crystal, space group, theory, remark, mixing energy relative to Y4Te3S4 and Y4Te3Se4 in the C2/m structure [meV per atom]
Y4Te3SeS3, C2, TM, doubtful: the cell and its end members may not have kept one structure, 3.391